DFT results

1. V3Ni10Cu5Pb2 (Amm2, #38): r2SCAN net spin moment 0.0 μ_B/atom
2. Os3Ir (Pmmn, #59), (010) surface plane: r2SCAN work function Φ 5.4 eV
3. Cd2Ga2S5 (C2, #5): r2SCAN formation energy per atom -0.8 eV atom⁻¹
4. LiBa4Lu3H6O6 (Im-3m, #229): r2SCAN cell volume per atom 15 Å³ per atom
5. WTe2SO12 (P-1, #2): r2SCAN+D4 mass per unit volume 5.61 g/cm³, energy above the lowest-energy combination of other phases 39 meV atom⁻¹
6. Ta2Ir8Si (P4/mmm), (112) surface: r2SCAN γ_surf 2.9 J m⁻²
7. CrO(PO4) (P4/n): SCAN formation energy per atom -2.1 eV atom⁻¹
8. KAlSi (P63/mmc): r2SCAN net spin moment 0.0 μ_B/atom
9. CaY2HfSe6 (C2/m, #12): r2SCAN+rVV10 energy to create one selenium vacancy on a crystal facet 4.35 eV
10. CuCrO4 (copper(II) chromate) (Imma, #74): r2SCAN+U+rVV10 formation energy per atom -1.3 eV atom⁻¹
11. Ce2TaC2 (Immm, #71), (013) surface plane: r2SCAN γ_surf 1.3 J m⁻²
12. N-niobium pentoxide: the study of doping limits (r2SCAN, against HSE06's band edges) VBM-referenced Fermi energy at the hole-doping limit 2.00 eV
13. Pd3Tl (Pmm2, #25): r2SCAN rigidity modulus 37 GPa, Young's modulus (Y) 102 GPa
14. AgMgZnAlTe4 (I-4): r2SCAN+rVV10 formation energy per atom -0.6 eV atom⁻¹
15. Mn3In3TiSbO12 (P1, #1): r2SCAN+U (remark: the magnetic order is undecided) net spin moment 0.0 μ_B/atom
16. PtGe3O8 (P-421m): an optimally tuned hybrid (PBE-based) optimally tuned short-range exact-exchange fraction 24.1 %, spread of the Wannier function used for tuning 0.80 Å²